Calculated properties

Compound; Space group; System; Method; Remark; Result
tetragonal Pt4Ni3Sn(100) slab; I4/mmm; film 5.8 angstroms in thickness; DFT (PBEsol); -; "density of states within about 0.2 eV of the Fermi level 1.391 states/eV per atom; spin polarisation near the Fermi level -40.02 %; largest spin moment on one atom 0.563 μB"
cubic AgTeF6; Fm-3m; neutral F-site vacancy, vs. pure elements, 32 atoms/cell; HSE06 hybrid DFT; doubtful: it includes the strain energy of another functional's geometry; formation energy 1.1 eV
hexagonal vanadium diboride; -; Ga substituting for B, site fraction 1/16; optB88-vdW; doubtful: it includes the strain energy of another functional's geometry; substitution energy 4.4 eV
tetragonal Ti2Pt9Ge; P4/mmm; neutral Pt-site vacancy (site 3 of 4), vs. pure elements, 24 atoms/cell; DFT-LDA; doubtful: it includes the strain energy of another functional's geometry; formation energy 2.3 eV